r²SCAN predicts that SrCdAlF7 (space group Pbca) has a calculated band gap Eg of 5.7 eV.
r²SCAN gives Ag3ScO3 (space group P-1) a calculated band gap Eg of 0.0 eV.
r2SCAN+U predicts that ZnNi2ZrO5 (space group Pmma) has a calculated band gap Eg of 2.3 eV.
r2SCAN+rVV10 predicts that triclinic WAlO5 (space group #2) has a calculated band gap Eg of 0.5 eV.
r2SCANh gives tetragonal Cu3Nd2Ca2O8 (space group #139) (remark: 4f levels left out) a calculated band gap Eg of 1.8 eV.
r²SCAN predicts that monoclinic Zr2SiN4 (space group #14) has a calculated band gap Eg of 2.0 eV.
HSE predicts that orthorhombic In3Te4Br (space group #33) has a calculated band gap Eg of 1.7 eV.
r²SCAN gives monoclinic CoCuBa2N2 (space group #14) a calculated band gap Eg of 0.2 eV.
r2SCAN+rVV10 predicts that monoclinic NbSn3Te5 (space group #8) has a calculated band gap Eg of 0.0 eV.
r²SCAN gives orthorhombic IrCrSi2 (space group #31) a calculated band gap Eg of 0.2 eV.
HSE06 with spin-orbit coupling predicts that tetragonal MoCsO3F (space group #121) has a calculated band gap Eg of 2.9 eV.
DD-r2SCANH with spin-orbit coupling predicts that LiInI4 (space group P21/c) has a calculated band gap Eg of 3.8 eV.
r²SCAN predicts that Nb5O6 (space group C2/m) has a calculated band gap Eg of 0.0 eV.
r²SCAN predicts that rhombohedral Cd2HgO3 (space group #166) has a calculated band gap Eg of 0.4 eV.
r²SCAN gives Zr2Ta2Os3Zn (space group R-3m) a calculated band gap Eg of 0.0 eV.
r²SCAN predicts that tetragonal FeSi3 (space group #129) has a calculated band gap Eg of 0.0 eV.
HSE gives trigonal thallium(I) sulfide (Tl2S) (space group #164) a calculated band gap Eg of 0.0 eV. Experimentally, Tl2S (R-3) has a band gap of 1.2 eV.
r²SCAN predicts that orthorhombic RuNaRbO4 (space group #52) has a calculated band gap Eg of 1.1 eV.
r²SCAN gives CaNiAu5As3 (space group P1) a calculated band gap Eg of 0.0 eV.
HSEsol predicts that BaAgP (space group P-6m2) has a calculated band gap Eg of 0.6 eV.
r²SCAN gives orthorhombic Ti2GeWN6 (space group #73) a calculated band gap Eg of 0.0 eV.
r²SCAN predicts that monoclinic TiCa2Se4 (space group #4) has a calculated band gap Eg of 1.9 eV.
HSE gives Cd2Sb2O7 (space group Imma) a calculated band gap Eg of 2.5 eV.
r2SCAN+rVV10 predicts that Mn2HfTe4 (space group P2/m) has a calculated band gap Eg of 0.2 eV.